PBEsol gives VWTaC3 (P3m1) a ΔH_f of -0.33 eV/atom.

SevenNet-0+D3(BJ) (machine-learned potential) predicts that Y₂OTe₂ (P6̄m2, #187) has a ΔH_f of -1.97 eV/atom.